DFT results

transition-state theory on r2SCAN+rVV10 run on clean TiN(100) surface, reaction C2H5S* → C2H5* + S* at a full inhibitor layer of diethyl disulfide (bound by Et2S2 → 2 C2H5S*; 2.8 per nm²), 1.78 nm² cell (remark: this method missed its lab check on layers' densities and losses; a lower path may exist; with estimated vibrations) finished: forward log10 A (A in s⁻¹, 250 °C) = 13.5, base-10 logarithm of the forward rate constant in s⁻¹ at 250 °C = -4.7
optB88-vdW//r2SCAN+rVV10 run on clean copper (111) surface, HfCl4 adsorbed on a full inhibitor layer of imidazole (bound by imidazole → C3H3N2* + ½ H2; 6.1 per nm²), 1.48 nm² cell (remark: not checked against measurements) finished: molecular E_ads, negative for exothermic adsorption = -0.57 eV
transition-state theory on ωB97M-V//r2SCAN+rVV10 run on clean a-HfO₂ surface, tetrakis(dimethylamido)hafnium adsorbed on a full inhibitor layer of butanethiol (bound by BuSH → C4H9S* + H*; 0.8 per nm²), 1.19 nm² cell, gas at 10 Pa (remark: not checked against measurements; one patch of a glass that a learned potential made; with estimated vibrations) finished: log10 of the equilibrium fractional coverage by the intact molecule at 250 °C, ignoring reactions = 0.0
transition-state theory on optB88-vdW//r2SCAN+rVV10 run on clean ruthenium (0001) surface, HfCl4 adsorbed on a full inhibitor layer of p-toluidine (bound by toluidine → C7H8N* + ½ H2; 1.9 per nm²), 1.57 nm² cell (remark: not checked against measurements; with estimated vibrations) finished: activation energy for molecular desorption from the Arrhenius equation at 250 °C = 1.01 eV, base-10 logarithm of the rate constant for desorption of the intact molecule in s⁻¹ at 150 °C = 5.5, base-10 logarithm of the rate constant for desorption of the intact molecule in s⁻¹ at 250 °C = 7.8, base-10 logarithm of the rate constant for desorption of the intact molecule in s⁻¹ at 350 °C = 9.4
transition-state theory on HSE06-D3(BJ)//r2SCAN+rVV10 run on amorphous SiO₂ with 4.1 OH per 100 Å² of surface, dicarbonyl(cyclopentadienyl)(ethyl)ruthenium adsorbed on a full inhibitor layer of bis(dimethylamino)dimethylsilane (bound by SiMe2(NMe2)2 + H* → SiC4H12N* + C2H7N; 2.1 per nm²), less one molecule per cell,, 1.45 nm² cell (remark: not checked against measurements; one patch of a glass that a learned potential made; the reference layer relaxed to a lower form; the slab has a lower form; with estimated vibrations) finished: activation energy for molecular desorption from the Arrhenius equation at 250 °C = 0.72 eV, base-10 logarithm of the rate constant for desorption of the intact molecule in s⁻¹ at 150 °C = 9.3, base-10 logarithm of the rate constant for desorption of the intact molecule in s⁻¹ at 250 °C = 11.0, base-10 logarithm of the rate constant for desorption of the intact molecule in s⁻¹ at 350 °C = 12.1
r2SCAN+rVV10 run on bare W(110), MoF6 adsorbed on a full inhibitor layer of ethanol (bound by EtOH → C2H5O* + ½ H2; 6.7 per nm²), 1.48 nm² cell (remark: not checked against measurements; it binds more strongly between the inhibitors; the adsorbed precursor is ionized, so this holds only at about one per cell) finished: molecular E_ads, negative for exothermic adsorption = -1.91 eV